Computed values

Crystal & Space group & Case & Functional & Remark & Result \\
\hline
Fe$_8$Ni$_2$In$_3$Ga & Pm & - & SOGGA11 & doubtful: it includes the strain energy of another functional's geometry & energy of mixing from Fe4NiGa2 and Fe4NiIn2 in the R-3m structure 9.323 meV/atom \\
ullmannite-type IrSbSe & P2$_1$3 & (001) facet, d$_{slab}$ = 12.4 Å & HSE12 & - & calculated smallest direct gap 1.203 eV \\